Calculated properties

We ran r2SCAN with HSE06 band edges on a substitutional F impurity at the O site in Zr₃SiO₈ (space group I-42m, No. 121) (atomic position 8i: 0.19, 0.19, 0.16) (remark: further charges may be stable) and found that its zero phonon line (hole capture at charge 0) is 4.80 eV, its relaxation energy (hole capture at charge 0) is 0.84 eV, its mean phonon energy (hole capture at charge 0) is 77 meV, its lower bound on the Huang Rhys factor (hole capture at charge 0) is 11.0, its classical barrier to nonradiative capture (hole capture at charge 0) is 4.67 eV and its emission peak if radiative (hole capture at charge 0) is 3.96 eV.
We ran hybrid DFT (HSE06) on a (110) slab of ordered CuIn₀.₅Ga₀.₅Se₂ (space group I-4, No. 82) (top layer Se, then CuGa, from the bulk band edges) and found that its electron affinity is 4.6 eV.
We ran r2SCAN+rVV10 on IrTaSe₄ (space group Pmn2₁, No. 31) and found that its layer thickness between outermost nuclei is 3.57 Å, its layer spacing in the crystal is 6.25 Å and its shortest contact between layers is 3.64 Å.
We ran hybrid DFT (HSE06) on a (101) slab of GaCd₂CuTe₄ (space group I-42m, No. 121) (top layer a half layer of Cu, then Te, from the bulk band edges) and found that its electron affinity is 4.0 eV.
We ran hybrid DFT (HSE06) on vacancy-mediated Te diffusion on the As sublattice in zinc-blende AlAs (space group F-43m, No. 216) (+2 charge state) (remark: The guest and the vacancy have formal charges of one sign, so they may repel, and be kept together only by the definition) and found that its migration barrier (in all three dimensions) is 2.69 eV and its top of the highest hop in which the guest moves is 2.45 eV.
When a (111) slab of InHf₃B (space group Pm-3m, No. 221) (top layer B, then Hf₃In and, on the other side, top layer Hf₃In, then B) is calculated with DFT (r2SCAN), the mean surface energy is 2.36 J/m² and the mean tensile surface stress averaged over directions is 2.1 N/m.
When a substitutional F impurity at the S site in ordered MgTe₀.₇₅S₀.₂₅ (space group Pmn2₁, No. 31) (defect formation energy minimized over growth conditions) is calculated with r2SCAN+rVV10 with HSE06 band edges, the formation energy with Fermi level at valence band top (charge +1) is -0.50 eV, the formation energy with Fermi level at valence band top (charge 0) is 1.74 eV and the formation energy with Fermi level at valence band top (charge -1) is 4.19 eV.
When a random alloy of Ni3Ge0.5Ga0.5 (space group Pm-3m) is calculated with DFT (r2SCAN), the mixing energy is -1.2 meV/atom, the interaction parameter is -0.019 eV per shared site, the net spin moment is 0.16 μB/atom, the density is 9.28 g/cm³ and the volume above Vegard's law is 0.0 %.
We ran hybrid DFT (HSE06) on the Si vacancy in InSiTe (space group R-3m, No. 166) (remark: further charges may be stable) and found that its transition level above valence band (-1/-2) is 0.33 eV and its transition level below conduction band (-1/-2) is 0.58 eV.
We ran r2SCAN+rVV10 with HSE06 band edges on In on Cd's site in Cd4BeSe5 (space group I-4) and found that its transition level above valence band (+1/0) is 1.95 eV and its transition level below conduction band (+1/0) is 0.02 eV.
We ran hybrid DFT (HSE06) on a (111) slab of PbLi₄O₄ (space group Cmcm, No. 63) (top layer O, then 3 Li, from the bulk band edges) and found that its ionization potential is 7.0 eV.
When the O vacancy in CoBO₃ (space group R-3c, No. 167) is calculated with r2SCAN with HSE06 band edges, the zero phonon line (hole capture at charge 0) is 2.35 eV, the relaxation energy (hole capture at charge 0) is 0.67 eV, the mean phonon energy (hole capture at charge 0) is 34 meV, the lower bound on the Huang Rhys factor (hole capture at charge 0) is 19.6, the classical barrier to nonradiative capture (hole capture at charge 0) is 1.06 eV and the emission peak if radiative (hole capture at charge 0) is 1.69 eV.
We ran r2SCAN with HSE06 band edges on Se on the O site in Ag₅PO₄Se (space group P4/nmm, No. 129) (defect formation energy minimized over growth conditions) and found that its formation energy with Fermi level at valence band top (charge 0) is 1.69 eV.
We ran r2SCAN with HSE06 band edges on BaSi₆N₈ (space group Imm2, No. 44) (remark: only lower bounds) and found that its p type limit above valence band is 0.57 eV and its n type limit below conduction band is 0.05 eV.
When the F-Li pair (Fᵢ–Li_Ga) in wurtzite GaN (space group P6₃mc, No. 186) is calculated with hybrid DFT (HSE06) (remark: Li_Ga–F_i(+1) can rearrange into a lower defect; Li_Ga–F_i can rearrange into a lower defect; shallow levels aren't counted), the highest stable charge is 1 e.
We ran DFT (r2SCAN) on a (101) slab of Sn₂AlNb₅ (space group I4/mcm, No. 140) (top layer Nb, then Sn) and found that its outer atoms move out from slab middle (Nb) is -0.46 Å.
When the (110) surface of TiGeO4 (space group Cmmm) (ending in O over Ti, from the bulk band edges) is calculated with DFT (r2SCAN), the electron affinity is 6.3 eV.
We ran DFT (r2SCAN) on a (101) slab of Ir₄Fe (space group I4/m, No. 87) (top layer a half layer of Fe, then Ir) and found that its surface energy is 2.9 J/m2.
When a substitutional S impurity at the P site in SrPTe₃ (space group P2₁/c, No. 14) is calculated with DD-RSH-CAM, the transition level above valence band (+1/-1) is 1.29 eV, the transition level below conduction band (+1/-1) is 0.65 eV, the transition level above valence band (-1/-2) is 1.71 eV, the transition level below conduction band (-1/-2) is 0.24 eV, the transition level above valence band (-2/-3) is 1.78 eV and the transition level below conduction band (-2/-3) is 0.16 eV.
When the Te vacancy in Bi₆GeTe₁₀ (space group R-3m, No. 166) (6c (0, 0, 0.18)) is calculated with r2SCAN+rVV10 with HSE06 band edges (remark: further charges may be stable), the zero phonon line (electron capture at charge +2) is 0.52 eV, the relaxation energy (electron capture at charge +2) is 0.17 eV, the mean phonon energy (electron capture at charge +2) is 11 meV, the lower bound on the Huang Rhys factor (electron capture at charge +2) is 15.9, the classical barrier to nonradiative capture (electron capture at charge +2) is 0.18 eV and the emission peak if radiative (electron capture at charge +2) is 0.35 eV.
We ran hybrid DFT (HSE06) on the F-Ca pair (F_O–Ca_La) in rhombohedral perovskite AlLaO₃ and found that its net spin moment (charge +1) is 1 μB and its net spin moment (charge 0) is 0 μB.
When a neutral Al vacancy in ScAlO3 perovskite (space group Pnma) (Al-rich) is calculated with DFT (r2SCAN), the unrelaxed formation energy is 14.38 eV and the change of net moment is 1 μB.
When a substitutional Cl impurity at the O site in Bi₂O₆Se (space group Ccce, No. 68) (Wyckoff position 8h (0.25, 0, 0.01), chemical potentials set by the host's decomposition phases) is calculated with r2SCAN with HSE06 band edges, the formation energy with Fermi level at valence band top (charge +1) is 0.64 eV, the formation energy with Fermi level at valence band top (charge 0) is 3.48 eV and the formation energy with Fermi level at valence band top (charge -1) is 5.31 eV.
We ran r2SCAN+rVV10 on a dilute Ru impurity in stannite SnHgCu₂Te₄ (remark: it replaces Sn; with a chemical potential of -0.5 eV for the replaced atom) and found that its heat of solution from its element is 0.93 eV.